Calculated properties

Calculations on the reaction O-H* + MoO2Cl2 → O-MoO2Cl* + HCl at a full inhibitor layer of acetic acid (bound by AcOH + OH* → C2H3O2* + H2O; 3.4 per nm²), less one molecule per cell, on amorphous SiO$_2$ surface bearing 4.1 OH groups per nm² (in-plane cell area 1.45 nm²) with rev-vdW-DF2//r²SCAN+rVV10 (remark: not checked against measurements; one patch of a glass that a learned potential made; the slab has a lower form) yield a reaction energy before product desorption, relative to the separated reactants of -0.18 eV.
Calculations on F on C's site in 4H-SiC (space group P63mc) (in its lowest form at each charge) with DD-r²SCAN (remark: not checked against measurements) yield a relaxation volume of the defect with charge 0 of 6.3 Å³, a slope of the defect formation energy versus biaxial strain in the (001) plane (tensile positive) for charge state 0 of -41 meV/%, a lowest slope of formation energy vs. tensile strain among defect orientations, uniaxial stress along [100], charge 0 of -78 meV/% and a strain derivative of the defect formation energy for uniaxial stress along [100] (tensile strain positive), charge state 0, maximum over defect orientations of 108 meV/%.
Calculations on a Ga atom (bonded to 5 O; to 4 O without the defect; 2.53 Å from the defect) at interstitial H (charge +1; as a hydroxyl; nearest metals Ga at 2.5 Å, Zn at 2.5 Å, Zn at 2.7 Å, Ga at 2.7 Å and Ga at 2.8 Å) in InGaZnO$_4$ (amorphous) with r2SCAN (remark: not checked against measurements; a learned potential made the glass; includes a lasting rearrangement of the glass; without the cell's charged background, about 0.2 eV higher per unit of positive charge; with the core hole its sign may differ) yield an initial-state Ga 1s core-level binding energy shift relative to the Ga average in the defect-free film of 0.15 eV and a defect-induced initial-state shift in the Ga 1s binding energy of the same atom of 0.26 eV.
With PBEsol + Boltzmann transport with a constant relaxation time, we obtain for tetragonal LuCu$_2$Si$_2$ (space group I4/mmm, No. 139) (r²SCAN geometry) (remark: the same calculation in r2SCAN missed its lab check on Hall coefficients for a constant mean free path) an ordinary R$_H$ at 295 K (H ∥ a, low-field limit, negative if electron-like) of 1.48 ×10⁻¹⁰ m³/C, an ordinary Hall coefficient R$_0$ in the low-field limit (T = 295 K, H ∥ c, negative for electrons) of 0.451 ×10⁻¹⁰ m³/C and an ordinary ⟨R$_H$⟩ (295 K, B → 0, orientation average) of 1.14 ×10⁻¹⁰ m³/C.
With harmonic transition-state theory on RPBE//rev-vdW-DF2, we obtain for decomposition of adsorbed Al(C$_2$H$_5$)F$_2$ to adsorbed AlF$_2$ and adsorbed C$_2$H$_5$ on Al/Rh-terminated RhAl(110) a log10 of the forward rate coefficient in s⁻¹ at 200 °C of 1.7, a log10 of the forward rate coefficient in s⁻¹ at 300 °C of 3.5, a log10 of the forward rate coefficient in s⁻¹ at 400 °C of 4.8, a base-10 logarithm of the per-site reverse rate constant in s⁻¹ at 300 °C and unit coverages of 4.5 and a base-10 logarithm of the reactive sticking coefficient at 300 °C of -5.5.
With harmonic transition-state theory on rev-vdW-DF2, we obtain for the reaction CHOH* → COH* + H* on Sc/Si-terminated ScSi(010) (axes c < a < b) (remark: this method missed its lab check on barriers; the program warned about an electronic state) a base-10 logarithm of the per-site reverse rate constant in s⁻¹ at 300 °C and unit coverages of 5.3.
With HSE06 + one-dimensional multiphonon theory, we obtain for an O self-interstitial in sapphire (Al$_2$O$_3$) (net spin moment: 2 μB for charge +2, 1 μB for charge +1) (remark: the same atoms are lower as another defect; the spin is unsure; such values missed their lab check badly, and real capture can be far faster) a direct MPE hole capture cross section at 300 K (initial charge +1) of 1.8e-22 cm², a direct MPE hole capture cross section at 450 K (initial charge +1) of 4.5e-21 cm², a nonradiative hole capture coefficient at 300 K, direct multiphonon emission, for a centre initially in charge state +1 of 1.5e-15 cm³/s and a thermal activation energy of σ$_p$ near 300 K, hole capture by the defect in charge state +1 of 0.22 eV.
With r²SCAN+rVV10//rev-vdW-DF2, we obtain for cyclo[C(CHCH$_2$)CHCHCHCH]* → cyclo[C(CHCH)CHCHCHCH]* + H* on Ru(10$\bar{1}$1) (remark: the same calculation in rev-vdW-DF2 missed its lab check) an activation barrier relative to the adsorbed reactant of 0.43 eV.